Ir2Rh3Pt2 (P-1)
functional: HSE
volume per atom: 14 Å^3/atom

BeCd₄Te₅ (#44)
functional: HSE
calculated largest gap near EF: 1.806 eV
calculated gap between the highest occupied and lowest unoccupied levels: 1.806 eV

Co2AlSi2 (P-3m1), Zr substituting for Al, 1 in 9
functional: GGA-PBEsol
N(E) within ~0.4 eV of EF: 0.319 states/eV per atom

SrCuGa6 (P4/mmm)
functional: BEEF-vdW
calculated Eg: 0.0 eV

YMn2Pd9 (P4/mmm)
functional: PBEsol+DMFT
remark: not the ground state
largest screened d-shell local moment in the paramagnetic phase: 4.067 μ_B
maximum equal-time d-shell moment: 4.152 μ_B

WMoGeSi3 (P4/mmm), neutral Ge-on-Mo antisite, 48-atom cell
functional: r²SCAN+D3(BJ)
N(E) within ~0.4 eV of EF: 0.185 states/eV per atom

K₂TiWN₄ (#82), neutral N vacancy (VN), 40-atom host supercell
functional: r²SCAN
calculated largest gap near EF: 1.836 eV
calculated gap between the highest occupied and lowest unoccupied levels: 0.096 eV

Cd₂Hg₄S₃Se₃ (#8)
functional: LDA
calculated gap between the highest occupied and lowest unoccupied levels: 0.000 eV

LaHS2 (P21/m), (110) surface, 10.1 Å film
functional: BLYP
remark: doubtful: it includes the strain energy of another functional's geometry
specific surface energy: 0.6 J/m²

Pd₂SnTe₃Se₃ (#8), neutral Se vacancy (VSe) (next to 2 Pd and 1 Sn), relative to the pure elements, supercell of 27 atoms
functional: AM05
remark: doubtful: it includes the strain energy of another functional's geometry
defect formation enthalpy ΔHf: 1.0 eV

Y₂ScInN₄ (#25), P at the N position (PN) (next to 3 In, 2 Sc and 1 Y), 1/16 substitution
functional: GW (G0W0 from r²SCAN)
calculated largest gap near EF: 1.090 eV
calculated gap between the highest occupied and lowest unoccupied levels: 1.090 eV

L12 TaRh₃ (1 1 1) surface, 13.3 Å thick
functional: GGA-PBEsol
N(E) within ~0.2 eV of EF: 0.790 states/eV per atom

In₄Al₄Se₇S (#6)
functional: HSE
remark: doubtful: it includes the strain energy of another functional's geometry
alloy formation enthalpy from the Pnma parent compounds InAlS₂ and InAlSe₂: -1.779 meV atom⁻¹

ScZrRh₂ (#123), Hf at the Sc position (HfSc), 1/8 substitution
functional: r²SCAN
lattice parameter a: 4.647 Å
c: 3.188 Å
average bond length at the dopant site (8 nearest neighbors): 2.784 Å
relative change in mean atomic volume: 0.301 %

Ti₂WPd₃Ge₃ (#38), neutral Pd vacancy (VPd) (site 1 of 2), relative to the pure elements, supercell of 36 atoms
functional: HSE
remark: doubtful: it includes the strain energy of another functional's geometry
defect formation enthalpy ΔHf: 1.6 eV

Sc2Si3 (Fdd2), Ta substituting for Sc, 1 in 12
functional: SevenNet-l3i5 (machine-learned potential)
substitutional energy: 0.6 eV

Y₆Rh₅Pd (0 1 0) surface (#65), 21.5 Å thick
functional: r²SCAN+D3(BJ)
N(E) within ~0.2 eV of EF: 0.524 states/eV per atom

TaNb₂W₂Mo (#38)
functional: r²SCAN+SOC
calculated Eg: 0.0 eV

Pb₄SSe₃ (#25), neutral Pb vacancy (VPb) (site 1 of 3), relative to the pure elements, supercell of 32 atoms
functional: rVV10
defect formation enthalpy ΔHf: 2.7 eV

Ba2AuSn3 (Fmmm), Pt substituting for Au, 1 in 4
functional: optB88-vdW
N(E) within ~0.4 eV of EF: 0.439 states/eV per atom

Mg₁₁MnB₄N₁₂ (#38), far configuration
functional: revPBE0
calculated largest gap near EF: 2.113 eV
calculated gap between the highest occupied and lowest unoccupied levels: 2.113 eV
cell spin magnetic moment: 10 μ_B
max. atomic spin moment ms: 4.102 μ_B

Ga₂Al₃Sb₅ (1 0 0) surface (#119), 4.3 Å thick
functional: HSE
specific surface energy: 0.5 J/m²

Ba₃ZrTi₂O₉ (#164), neutral interstitial F atom (Fᵢ), 30-atom host supercell
functional: HSE
calculated largest gap near EF: 2.374 eV
cell spin magnetic moment: 1 μ_B
max. atomic spin moment ms: 0.220 μ_B

W₃MoSe₅Te₃ (#1), Sb at the Te position (SbTe) (next to 3 W), 1/12 substitution
functional: r²SCAN
calculated largest gap near EF: 0.939 eV
calculated gap between the highest occupied and lowest unoccupied levels: 0.000 eV